First-principles data

Crystal  Symmetry  Method  Remark  Computed in-gap extent of unoccupied surface states below the bulk CBM [eV]  Computed extent of occupied surface states into the band gap [eV]  Computed energy range of the band gap covered by surface states [eV]
pyrite-type RuS2  -  a search for surface states (r2SCAN)  -  0.00  0.24  0.24
Y3ScO6  R-3  a search for surface states (r2SCAN)  may differ on a face or cut of like energy  1.27  0.80  2.07
B6P  R-3m, no. 166  a search for surface states (r2SCAN)  may differ on a face or cut of like energy  0.49  0.75  1.24
CuGa2AsTe2  I-4m2, no. 119  a search for surface states (r2SCAN+rVV10)  may differ on a face or cut of like energy; a narrow gap among heavy atoms, without spin-orbit coupling  0.00  0.00  0.00
SrZrSe3  Pnma  a search for surface states (r2SCAN+rVV10)  -  0.00  0.00  0.00
ST12 Ge  -  a search for surface states (r2SCAN)  may differ on a face or cut of like energy  0.19  0.21  0.40
CuBS2  I-42d  a search for surface states (r2SCAN+rVV10)  -  0.40  0.00  0.40
BaTaO2N  P4/mmm, no. 123  a search for surface states (r2SCAN)  the crystal distorts in a learned potential  0.00  0.00  0.00
ZnInAsSe  R3m  a search for surface states (r2SCAN+rVV10)  -  0.00  0.00  0.00
BaBe2N2  I4/mcm, no. 140  a search for surface states (r2SCAN+rVV10)  -  0.97  0.00  0.98
Ag2HgGeTe2Se2  C2, no. 5  a search for surface states (r2SCAN+rVV10)  may differ on a face or cut of like energy; a narrow gap among heavy atoms, without spin-orbit coupling  0.00  0.00  0.00
Ag2HgGeTeS3  Cm, no. 8  a search for surface states (r2SCAN+rVV10)  may differ on a face or cut of like energy; a narrow gap among heavy atoms, without spin-orbit coupling  0.00  0.00  0.00
ordered ZnSn0.5Ge0.5As2  I-4, no. 82  a search for surface states (r2SCAN)  may differ on a face or cut of like energy  0.00  0.00  0.00
Cu2MgSiTe4  I-42m  a search for surface states (r2SCAN+rVV10)  -  0.03  0.00  0.03
Nd2ZnPtO6  P2_1/c, no. 14  a search for surface states (r2SCAN)  may differ on a face or cut of like energy; 4f levels left out  0.12  0.15  0.27
Cd3PCl3  P-3m1, no. 164  a search for surface states (r2SCAN+rVV10)  may differ on a face or cut of like energy  0.00  0.77  0.77
Cd4ZnS5  R3m  a search for surface states (r2SCAN)  -  0.00  0.00  0.00
AgCu3In4Te8  P1, no. 1  a search for surface states (r2SCAN+rVV10)  may differ on a face or cut of like energy; a narrow gap among heavy atoms, without spin-orbit coupling  0.00  0.00  0.00
ordered AgIn0.5Al0.5Se0.5S1.5  P1, no. 1  a search for surface states (r2SCAN)  may differ on a face or cut of like energy  0.00  0.00  0.00
FeSbS  P21/c  a search for surface states (r2SCAN)  may differ on a face or cut of like energy  0.35  0.29  0.64
Ca2CuZn2P3  P6_3/mmc, no. 194  a search for surface states (r2SCAN)  -  0.00  0.00  0.00
zinc-blende ZnTe  -  a search for surface states (r2SCAN+rVV10)  -  0.00  0.00  0.00
CdGaPS  R3m, no. 160  a search for surface states (r2SCAN)  -  0.00  0.00  0.00
alpha-ZnP2  P4_32_12, no. 96  a search for surface states (r2SCAN)  -  0.00  0.00  0.00
BaBiSe3  P2_12_12_1, no. 19  a search for surface states (r2SCAN+rVV10)  may differ on a face or cut of like energy; a narrow gap among heavy atoms, without spin-orbit coupling  0.38  0.01  0.39
Bi2Te2O7  C2/m, no. 12  a search for surface states (r2SCAN)  -  0.02  0.00  0.02
Ba2Ge2Te5  Pna2_1, no. 33  a search for surface states (r2SCAN+rVV10)  may differ on a face or cut of like energy  0.00  0.23  0.23
Mg2SnGeN4  Pmn21  a search for surface states (r2SCAN)  -  0.00  0.15  0.16
CdSnSbP  Cc, no. 9  a search for surface states (r2SCAN+rVV10)  may differ on a face or cut of like energy; a learned potential puts a cut that couldn't be used 0.09 J/m² lower; a narrow gap among heavy atoms, without spin-orbit coupling  0.00  0.00  0.00
Hg2SiO4  Pnma  a search for surface states (r2SCAN)  -  0.00  0.01  0.01
Ag2HgSiTeSe3  Cm, no. 8  a search for surface states (r2SCAN+rVV10)  may differ on a face or cut of like energy; a learned potential puts a cut that couldn't be used 0.08 J/m² lower; a narrow gap among heavy atoms, without spin-orbit coupling  0.00  0.00  0.00
orthorhombic CaZrO3  Pnma, no. 62  a search for surface states (r2SCAN)  may differ on a face or cut of like energy  0.36  0.64  1.01